According to PW91, Ca3PbSe in Pm-3m (at 1 GPa) (remark: doubtful: differences from other cells or methods may come from unequal k-meshes, smearings or other settings) has a bulk modulus K of 38 GPa.
At the PET-OMat-S (machine-learned potential) level, Li4VO4 in I-4 shows a bulk modulus K of 56 GPa.